Calculated properties

Compound & Symmetry & Functional & Result \\
\hline
Ir₂NiLa₄ & C2/m, no. 12 & DFT-r2SCAN & imaginary part of the interband dielectric function at 3 eV 13; imaginary part of the interband dielectric function at 5 eV 7.3 \\
Ba2MgAg4Zn3 & P-4m2 & DFT-r2SCAN & imaginary part of the interband dielectric function at 0.5 eV 75; imaginary part of the interband dielectric function at 0.75 eV 47; imaginary part of the interband dielectric function at 1 eV 34; imaginary part of the interband dielectric function at 1.25 eV 27; imaginary part of the interband dielectric function at 1.5 eV 22; imaginary part of the interband dielectric function at 2 eV 14 \\
Rh2AuSi4 & R-3m & DFT-r2SCAN & imaginary part of the interband dielectric function at 3 eV 11; imaginary part of the interband dielectric function at 5 eV 8.9 \\
Tc₂Sr₂Si₂C & C2/m, no. 12 & DFT-r2SCAN & imaginary part of the interband dielectric function at 0.5 eV 26; imaginary part of the interband dielectric function at 0.75 eV 16; imaginary part of the interband dielectric function at 1 eV 13; imaginary part of the interband dielectric function at 1.25 eV 14; imaginary part of the interband dielectric function at 1.5 eV 13; imaginary part of the interband dielectric function at 2 eV 15 \\
Al₂ZnPdIr₂Zr₃ & Amm2, no. 38 & DFT-r2SCAN & imaginary part of the interband dielectric function at 0.5 eV 101; imaginary part of the interband dielectric function at 0.75 eV 33; imaginary part of the interband dielectric function at 1 eV 24; imaginary part of the interband dielectric function at 1.25 eV 22; imaginary part of the interband dielectric function at 1.5 eV 21; imaginary part of the interband dielectric function at 2 eV 26 \\
NiFe₄Zr & F-43m, no. 216 & DFT-r2SCAN & imaginary part of the interband dielectric function at 0.5 eV 57; imaginary part of the interband dielectric function at 0.75 eV 49; imaginary part of the interband dielectric function at 1 eV 55; imaginary part of the interband dielectric function at 1.25 eV 40; imaginary part of the interband dielectric function at 1.5 eV 41; imaginary part of the interband dielectric function at 2 eV 28 \\
Ta2Mo & I4/mmm & DFT-r2SCAN & imaginary part of the interband dielectric function at 0.5 eV 68; imaginary part of the interband dielectric function at 0.75 eV 29; imaginary part of the interband dielectric function at 1 eV 20; imaginary part of the interband dielectric function at 1.25 eV 31; imaginary part of the interband dielectric function at 1.5 eV 25; imaginary part of the interband dielectric function at 2 eV 21 \\
Ga₅Rh₂Ca & Immm, no. 71 & DFT-r2SCAN & imaginary part of the interband dielectric function at 3 eV 8.7; imaginary part of the interband dielectric function at 5 eV 8.0 \\
PdZr₆C₄ & Cmcm, no. 63 & DFT-r2SCAN & imaginary part of the interband dielectric function at 3 eV 12; imaginary part of the interband dielectric function at 5 eV 9.4 \\
PtTe₂Br & C2/m, no. 12 & r2SCAN+rVV10 & imaginary part of the interband dielectric function at 3 eV 14; imaginary part of the interband dielectric function at 5 eV 3.4 \\
Co₅Fe & Cmmm, no. 65 & DFT-r2SCAN & imaginary part of the interband dielectric function at 3 eV 16; imaginary part of the interband dielectric function at 5 eV 4.4 \\
La3Mg4Ge4 & Immm & DFT-r2SCAN & imaginary part of the interband dielectric function at 0.5 eV 23; imaginary part of the interband dielectric function at 0.75 eV 24; imaginary part of the interband dielectric function at 1 eV 19; imaginary part of the interband dielectric function at 1.25 eV 17; imaginary part of the interband dielectric function at 1.5 eV 16; imaginary part of the interband dielectric function at 2 eV 14 \\
Pd₈Ti₂Sc & C2/m, no. 12 & DFT-r2SCAN & imaginary part of the interband dielectric function at 3 eV 21; imaginary part of the interband dielectric function at 5 eV 7.4 \\
RhNiSc & Imma, no. 74 & DFT-r2SCAN & imaginary part of the interband dielectric function at 3 eV 12; imaginary part of the interband dielectric function at 5 eV 8.3 \\
CrB & Cmcm & DFT-r2SCAN & imaginary part of the interband dielectric function at 3 eV 14; imaginary part of the interband dielectric function at 5 eV 11 \\
SnRh₆Mg₅ & Cmmm, no. 65 & DFT-r2SCAN & imaginary part of the interband dielectric function at 0.5 eV 46; imaginary part of the interband dielectric function at 0.75 eV 24; imaginary part of the interband dielectric function at 1 eV 16; imaginary part of the interband dielectric function at 1.25 eV 13; imaginary part of the interband dielectric function at 1.5 eV 14; imaginary part of the interband dielectric function at 2 eV 14 \\